Computed values

compound  space group  system  theory  remark  result
trigonal AgSnSb  P3m1  -  RPA@r2SCAN  doubtful: it includes the strain energy of another functional's geometry  formation energy per atom 0.2 eV atom⁻¹
cubic TiTa$_{3}$  Fm$\bar{3}$m  -  BEEF-vdW  -  bulk modulus B$_{0}$ 173 GPa
PbBi2S4  R-3m  -1% biaxial strain in the (0001) plane  rev-vdW-DF2  -  calculated lowest direct bandgap 0.729 eV
orthorhombic AgCNSe  Pnnm  -  DFT (PBEsol)  -  m$_{e}$* 0.45 m0
trigonal MgZn$_{3}$Se$_{2}$Te$_{2}$  P3m1  -  TASK  -  calculated lowest direct bandgap 2.222 eV
hexagonal AgAlO$_{2}$  P6$_{3}$/mmc  +2.4% (11$\bar{2}$0) biaxial strain, out-of-plane dimension fixed  DFT (PBEsol)  -  optical absorption threshold at 10 per micron 2.877 eV; optical reflectivity at a wavelength of 589 nm 22.02 %; 589 nm refractive index 2.768; k (589 nm) 0.000; 193 nm refractive index 0.974; k (193 nm) 0.663
tetragonal Nb$_{5}$WCo$_{4}$  P4/mmm  lattice parameters set to Nb$_{5}$WMo$_{4}$ values  PET-OMat-S (machine-learned potential)  -  bulk modulus B$_{0}$ 162 GPa
orthorhombic FeCo$_{2}$Ir$_{2}$ZnGa$_{2}$  Imma  -  MACE-MPA-0 (machine-learned potential)  -  formation energy per atom -0.2 eV atom⁻¹